DFT results

r2SCAN gives the (30-31) surface of ThTa3Ni2 in P6/mmm (no spin) a work function of 3.93 eV.

When TaN (phase not stated) is measured, the work function is 4.3 eV (film, approximate, gate metal). r2SCAN gives a (100)-oriented surface of rocksalt tantalum(III) nitride a work function of 2.85 eV.

r2SCAN gives the (111) surface of Mn5B6 in Cmmm a work function of 4.84 eV.

r2SCAN gives a (210)-oriented surface of Rh4 Sc1 Si2 in No. 62 a work function of 3.93 eV.

r2SCAN gives a (211)-oriented surface of Er1 Ir6 Ta1 in No. 123 a work function of 4.35 eV.

r2SCAN predicts that a (11-1)-oriented surface of Nb1 W9 in No. 2 has a work function of 4.08 eV.

PBEsol predicts that the (102) surface of LaErIr2 in P4/mmm has a work function of 3.51 eV.

r2SCAN gives the (001) surface of InSnTe2 in P4/mmm a work function of 4.46 eV.